First-principles data

We ran r2SCAN+U on La1 Mo1 O3 (space group No. 63) and found that its maximum local magnetic moment is 1.67 μB, its saturation magnetization is 0.00 T and its magnetic energy difference ΔE = E_other − E_FM (lowest-energy other order) is -58 meV per magnetic atom.